Calculated properties

Calculations on NaZrBr4 (No. 10) with r2SCAN+rVV10 yield a mean electron effective mass of 3.00 m_e.

Calculations on Mg2CrWO6 (No. 1) with r2SCAN+U yield a mean electron effective mass of 3.40 m_e.